Computed values

tetragonal Ba3In2O6 (I4/mmm, tetragonal) (under biaxial strain of -1.6% in the (001) plane) was studied in DFT (r2SCAN), where its median of the optical transition energies equals 8.351 eV, its E(ε) − E(0) equals 6.558 meV per atom and its average in-plane stress (tensile positive) equals -3.633 GPa.